With r²SCAN+rVV10, we obtain for M'-lutetium tantalate (space group P2/c) a crystal density of 9.91 g/cm^3 and an E_coh per atom of 7.64 eV per atom. As measured, LuTaO4 (phase not stated) has a density of 9.75 g/cm³.

With PBEsol, we obtain for orthorhombic Na3Li5F8 (space group F222) a crystal density of 2.71 g/cm^3.

With PBE, we obtain for orthorhombic NaBeWN3 (space group Cmcm) a crystal density of 6.36 g/cm^3, a decomposition energy (negative if stable) of 177 meV atom⁻¹, an E_coh per atom of 5.27 eV per atom and a DOS(EF) of 0.12 per eV per atom.

With r²SCAN, we obtain for triclinic OsRhGeP7 (space group P1) a crystal density of 6.06 g/cm^3 and an E_coh per atom of 4.56 eV per atom.

Calculations on trigonal BaZn2P2 (space group P-3m1) with PBE yield a crystal density of 4.89 g/cm^3 and an E_coh per atom of 2.89 eV per atom.

With r²SCAN, we obtain for trigonal Li2Pd3O7 (space group P-3c1) a crystal density of 5.45 g/cm^3, a decomposition energy (negative if stable) of 65 meV atom⁻¹ and an E_coh per atom of 3.85 eV per atom.

Calculations on cubic PaOs (space group Pm-3m) with r²SCAN yield a crystal density of 17.30 g/cm^3, a decomposition energy (negative if stable) of 338 meV atom⁻¹, an E_coh per atom of 7.40 eV per atom and a DOS(EF) of 1.48 per eV per atom.

Calculations on cubic MgNi3N (space group Pm-3m) with r²SCAN yield a crystal density of 6.61 g/cm^3, a decomposition energy (negative if stable) of 107 meV atom⁻¹, an E_coh per atom of 4.29 eV per atom and a DOS(EF) of 0.58 per eV per atom.

Calculations on tetragonal calcium hydrogen difluoride (space group I-42d) with PBE yield a crystal density of 2.45 g/cm^3, a decomposition energy (negative if stable) of 54 meV atom⁻¹ and an E_coh per atom of 4.15 eV per atom. As measured, Ca(HF2)2 (phase not stated) has a density of 2.613 g/cm³.

With r²SCAN+rVV10, we obtain for trigonal KC8Cl (space group P3m1) a crystal density of 1.98 g/cm^3, a decomposition energy (negative if stable) of 69 meV atom⁻¹, an E_coh per atom of 6.78 eV per atom and a DOS(EF) of 0.00 per eV per atom.

With r²SCAN+U, we obtain for triclinic Cr3O8 (space group P-1) a crystal density of 3.13 g/cm^3.

Calculations on hexagonal close-packed nickel with PBE yield a crystal density of 8.93 g/cm^3, an E_coh per atom of 4.73 eV per atom and a DOS(EF) of 2.24 per eV per atom. Experimentally, Ni (Fm-3m) has a cohesive energy of 4.44 eV per atom (0 K). Experimentally, Ni (fcc, Fm-3m) has a density of 8.8 g/cm³ (298 K).

With r²SCAN, we obtain for monoclinic Na5Sc3Mo2O10 (space group C2/m) a crystal density of 4.39 g/cm^3, a decomposition energy (negative if stable) of 48 meV atom⁻¹ and an E_coh per atom of 5.46 eV per atom.

Calculations on monoclinic Na2AgFeF6 (space group P21/c) with r²SCAN yield a crystal density of 4.07 g/cm^3, a decomposition energy (negative if stable) of 19 meV atom⁻¹ and an E_coh per atom of 3.99 eV per atom.

With r²SCAN, we obtain for tetragonal Lu4Al2O (space group I4/mmm) a crystal density of 8.28 g/cm^3, a decomposition energy (negative if stable) of 119 meV atom⁻¹, an E_coh per atom of 4.98 eV per atom and a DOS(EF) of 0.25 per eV per atom.

Calculations on hexagonal BaSr2Zn3Sn3 (space group P-6m2) with r²SCAN yield a crystal density of 5.39 g/cm^3, a decomposition energy (negative if stable) of 29 meV atom⁻¹, an E_coh per atom of 2.80 eV per atom and a DOS(EF) of 0.39 per eV per atom.

Calculations on monoclinic uranyl selenite (space group P21/m) with PBE yield a crystal density of 5.54 g/cm^3, a decomposition energy (negative if stable) of 6 meV atom⁻¹ and an E_coh per atom of 5.57 eV per atom.

Calculations on cubic Rb2LiYF6 (space group Fm-3m) with r²SCAN yield a crystal density of 4.07 g/cm^3, a decomposition energy (negative if stable) of 29 meV atom⁻¹ and an E_coh per atom of 4.83 eV per atom.

With r²SCAN+rVV10, we obtain for orthorhombic gold(III) oxide (space group Fdd2) a crystal density of 11.32 g/cm^3, a decomposition energy (negative if stable) of -64 meV atom⁻¹ and an E_coh per atom of 3.41 eV per atom. In the lab, Au2O3 (Fdd2) shows a density of 10.61 g/cm³.

With r²SCAN, we obtain for PbZrO4 (space group P-421m) a crystal density of 8.09 g/cm^3 and an E_coh per atom of 5.63 eV per atom.

With r²SCAN, we obtain for vacancy-ordered double perovskite rubidium hafnium chloride a crystal density of 3.53 g/cm^3, a decomposition energy (negative if stable) of -100 meV atom⁻¹ and an E_coh per atom of 4.03 eV per atom.

Calculations on monoclinic Ag(VO)2(PO4)2 (space group P21/c) with r²SCAN+U yield a crystal density of 3.97 g/cm^3 and a decomposition energy (negative if stable) of -2 meV atom⁻¹.

With r²SCAN, we obtain for KLiCrO4 (space group P63) a crystal density of 2.49 g/cm^3, a decomposition energy (negative if stable) of -2 meV atom⁻¹ and an E_coh per atom of 4.62 eV per atom.

Calculations on monoclinic Mn3CoB4 (space group Pm) with PBE yield a crystal density of 6.77 g/cm^3, a decomposition energy (negative if stable) of 31 meV atom⁻¹, an E_coh per atom of 5.65 eV per atom and a DOS(EF) of 0.47 per eV per atom.